Calculated properties

| formula | method | result |
|---|---|---|
| junction between GaAs<sub>0.5625</sub>Sb<sub>0.4375</sub> and In<sub>0.125</sub>Al<sub>0.875</sub>As<sub>0.625</sub>Sb<sub>0.375</sub> on a (110) InP substrate | HSE06+SOC | electron barrier from the first layer into the second 0.510 eV; hole barrier from the first layer into the second 0.399 eV; calculated first layer's gap 0.653 eV; calculated second layer's gap 1.56 eV |
| GaN/In0.125Al0.1875Ga0.6875N on GaN(10−10) | HSE06+SOC | electron barrier from the first layer into the second -0.127 eV; calculated first layer's gap 3.22 eV; calculated second layer's gap 3.02 eV |